Simulation summary

freestanding (010)-oriented HfO$_2$ thin film 6 cation layers thick, cut from the ferroelectric orthorhombic Pca2_1 phase, polar axis along c, 2 HCl adsorbed on each surface per 26 Å² cell
functional: r²SCAN+rVV10
remark: not checked against measurements
relative polar displacement (film center/bulk, along P$_{bulk}$): 107 %
size of the in-plane polar shift between the cation and anion sublattices in the middle of the film: 0.307 Å
absolute out-of-plane polar displacement of the cations with respect to the anions at mid-film: 0.000 Å

freestanding (001)-oriented ZrO$_2$ thin film 6 cation layers thick, cut from the ferroelectric orthorhombic Pca2_1 phase, ε$_{biaxial}$ = +1.5%, 1 OH⁻(ads) on P+ and 1 H⁺(ads) on P− per cell of area 27 Å², polar axis ∥ [001]
functional: r²SCAN+rVV10
remark: not checked against measurements
relative polar displacement (film center/bulk, along P$_{bulk}$): 117 %
size of the in-plane polar shift between the cation and anion sublattices in the middle of the film: 0.010 Å
polar displacement of cations relative to anions at the film center, toward the positive surface: 0.317 Å

freestanding (111)-oriented Hf$_{0.5}$Zr$_{0.5}$O$_2$ thin film 5 cation layers thick, cut from the ferroelectric orthorhombic Pca2_1 phase, polar axis along c, alternating Hf and Zr planes, 4 HF adsorbed per 45 Å² surface cell on each side
functional: r²SCAN+rVV10
remark: not checked against measurements
relative polar displacement (film center/bulk, along P$_{bulk}$): 77 %
size of the in-plane polar shift between the cation and anion sublattices in the middle of the film: 0.227 Å
polar displacement of cations relative to anions at the film center, toward the positive surface: 0.063 Å